Q: What does DFT-PBEsol give for CrNBr (space group Cmmm) (at 6 GPa)?
A: The DOS near EF (about ±0.2 eV) is 0.476 states/eV per atom, the spin polarization around the Fermi energy is 70.74 % and the largest local spin magnetic moment μ_spin is 2.286 μB.

Task: estimate the DFT-r2SCAN result for BiP (space group F-43m, No. 216).
Answer: DOS near EF (about ±0.2 eV) 0.400 states/eV per atom and structural energy difference relative to the R3m form 336.1 meV atom⁻¹

Q: What does PBE+D3(BJ) give for SnNbS4 (space group P2/m, No. 10) (-0.75% strain applied along the [010] axis)?
A: The DOS near EF (about ±0.2 eV) is 0.434 states/eV per atom and the uniaxial stress (+ tensile, − compressive) is -0.816 GPa.

Task: estimate the DFT (LDA) result for NiCoGe2Si2 (space group R-3m, No. 166).
Answer: DOS near EF (about ±0.2 eV) 0.202 states/eV per atom

Task: estimate the DFT-r2SCAN result for PtMoTi2Si4 (space group Pm, No. 6) (under biaxial strain of +3% in the (001) plane) (remark: doubtful: the average over energy may be far from the value at the Fermi level itself, and can even change the other way).
Answer: DOS near EF (about ±0.2 eV) 0.588 states/eV per atom

Q: What does LAK give for SnCdSeTe (space group P4/mmm) (on the lattice of SnGeSeTe)?
A: The DOS near EF (about ±0.2 eV) is 0.158 states/eV per atom and the average vF is 7.669 10⁵ m/s.

Q: What does DFT-PBEsol give for Ni3Co4Mn (space group P-4m2, No. 115) (+1% strain applied along the [001] axis)?
A: The DOS near EF (about ±0.2 eV) is 0.979 states/eV per atom, the spin polarization around the Fermi energy is -34.09 %, the largest local spin magnetic moment μ_spin is 3.041 μB, the strain energy per atom is 0.509 meV atom⁻¹ and the uniaxial stress (+ tensile, − compressive) is 1.609 GPa.

Task: estimate the DFT-PBE result for a sheet of NbW3S8 (-2.4% uniaxial strain along a shortest lattice vector).
Answer: DOS near EF (about ±0.2 eV) 0.354 states/eV per atom

Q: What does vdW-DF give for NiCoFe6 (space group Amm2, No. 38) (under biaxial strain of -0.5% in the (001) plane)?
A: The DOS near EF (about ±0.2 eV) is 0.958 states/eV per atom, the spin polarization around the Fermi energy is -35.71 % and the largest local spin magnetic moment μ_spin is 2.517 μB.

Task: estimate the DFT (LDA) result for TiSnO2Se (space group Pmm2, No. 25) (using the SnTiO2S cell parameters).
Answer: DOS near EF (about ±0.2 eV) 0.062 states/eV per atom

Q: What does rSCAN give for AgAl (space group R-3m)?
A: The DOS near EF (about ±0.2 eV) is 0.296 states/eV per atom and the average vF is 10.58 10⁵ m/s.

Task: estimate the DFT-r2SCAN result for Ni4PtFeMn2 (space group Pmm2, No. 25) (under biaxial strain of -1.5% in the (010) plane).
Answer: DOS near EF (about ±0.2 eV) 0.587 states/eV per atom, spin polarization around the Fermi energy -36.26 % and largest local spin magnetic moment μ_spin 3.607 μB

Q: What does DFT-PBE give for Sb (space group Pm-3m) (remark: doubtful)?
A: The DOS near EF (about ±0.2 eV) is 0.498 states/eV per atom and the average vF is 15.84 10⁵ m/s.

Q: What does vdW-DF-cx give for PtLiF6 (space group R-3, No. 148)?
A: The DOS near EF (about ±0.2 eV) is 0.964 states/eV per atom.

Task: estimate the PW91 result for a two-dimensional (2D) nanosheet of TaMoS4.
Answer: DOS near EF (about ±0.2 eV) 0.443 states/eV per atom

Task: estimate the DFT-r2SCAN result for Sc3RuC4 (space group Immm).
Answer: DOS near EF (about ±0.2 eV) 0.321 states/eV per atom